Computed values

DFT (r2SCAN) run on Zr3SnO7 in Pmmn finished: theoretical density = 6.15 g/cm³, E_compound − E_competing phases = 57 meV atom⁻¹, cohesive energy (E_coh) = 6.92 eV per atom
DFT (r2SCAN) run on Mg9V2O12 in C2/m finished: calculated E_gap = 0.80 eV
DFT (r2SCAN) run on CoGa3O6 in P21/m finished: average volume per atom = 10.1 Å3/atom
r²SCAN+rVV10 run on BaSe3S4 in P3 finished: flatness of the Wulff construction = 1
DFT (r2SCAN) run on Ti3Os5Ge2(11-23) slab in R-3m, #166 (remark: may be polar) finished: specific surface energy = 2.78 J m⁻²
DFT (r2SCAN) run on K2TlIn3O6(131) slab in C2/m, #12 finished: specific surface energy = 0.54 J m⁻²
DFT (r2SCAN) run on CoRhGe2 in Pmc21, #26 finished: highest magnetic moment on any atom = 0.96 μB, μ_0M_s = 0.00 T, magnitude of the spin polarization at the Fermi level = 0.00 %, lowest energy among non-FM spin configurations, referenced to FM = -22 meV per magnetic atom
r²SCAN+rVV10 run on low-temperature phase manganese bismuthide in P63/mmc, #194 finished: theoretical density = 9.22 g/cm³, E_compound − E_competing phases = -51 meV atom⁻¹, cohesive energy (E_coh) = 3.05 eV per atom, density of states at the Fermi level = 0.39 per eV per atom; vs experimental value: density = 9.013 g/cm³ (low-temperature phase (LTP), calculated from unit cell)
r²SCAN+rVV10 run on K2S (dipotassium monosulfide) in Pnma, #62 finished: bulk modulus = 21 GPa
DFT (r2SCAN) run on NiPd4 in I4/mmm, #139 finished: G-modulus = 67 GPa, E = 179 GPa
HSE06+D3 run on LiLa2FeO6 in R-3, #148 finished: calculated E_gap = 2.79 eV
DFT (PBEsol) run on Pt6Sn5 in C2/c, #15 finished: formation energy per atom = -0.50 eV per atom
DFT (r2SCAN) run on HfTiF6 in Fm-3m, #225 finished: theoretical density = 4.08 g/cm³, E_compound − E_competing phases = 50 meV atom⁻¹, cohesive energy (E_coh) = 5.76 eV per atom
DFT (r2SCAN) run on BaIrTe2 in P4/nmm, #129 finished: net magnetic moment μ = 0.00 μB/atom
r²SCANh run on NaSr23MnW7N32 in Cm, #8 finished: average volume per atom = 18.9 Å3/atom
band alignment in G0W0 (on r²SCAN's bands) run on BaBeO2(010) slab in Cmce, #64 finished: G0W0 ionization potential of the most stable surface = 6.39 eV, G0W0 electron affinity = -0.06 eV